r²SCAN with semicore states gives an O atom (bonded to 1 In, 1 Ga and 1 Zn at 1.82 to 2.11 Å) in amorphous InGaZnO4 (cooled at 270 K/ps) (defect-free, quenched sample 6) (remark: such values missed their lab check; a learned potential made the glass) a C_Q(¹⁷O) of 5.43 MHz.